DFT results

phosphosilicate glass (PSG) with P:Si = 1:8 (Si₃₂P₄O₇₄ model), reaction P-O + H2S → P-SH + H-O of one molecule with one P-O bond, product of attack on a representative 1.58 Å P–O bond, attacked P initially coordinated by 4 O, leaving O by 2 P at 132° to that bond / r2SCAN+rVV10 (remark: the glass is a bond-switching model) / separation between the P under attack and the departing O 2.71 Å / P–S distance (attacked atom to the molecule's S) 2.03 Å / distance of the transferred hydrogen atom from the molecule's sulfur atom 5.25 Å / distance of the transferred hydrogen atom from the leaving oxygen atom 0.98 Å